Simulation summary

[r2SCAN on r2SCAN+rVV10 geometries] vacuum-separated Hf0.5Zr0.5O2 (100) slab containing 6 cation planes and constructed from the non-centrosymmetric orthorhombic structure (space group Pca2_1), polar along c, Hf and Zr alternating plane by plane, 1×2 supercell, clean, 2 In replacing Hf and 1 missing O per 51 Å² cell, dopants placed in the surface cation layer of the face that had the lower vacuum level prior to doping (remark: not checked against measurements; the doped film is only metastable): In incorporation energy per In (bixbyite In2O3 in, monoclinic HfO2 out) = 0.197 eV per In, Δ(ΔE_vac) on doping (higher minus lower vacuum-level face of the undoped film) = 0.17 eV
[LDA on r2SCAN+rVV10 geometries] unsupported w-GaN(10-10) film (P6_3mc, 6 cation layers), p(2×1), clean surfaces, 1 In on Ga sites per 33 Å², dopants one cation layer below the surface (remark: not checked against measurements): solution energy (taking up wurtzite InN and giving off wurtzite GaN) = 0.155 eV per In, vacuum-level offset of the doped film minus that of the undoped film (dopant-side face relative to the opposite face) = -0.16 eV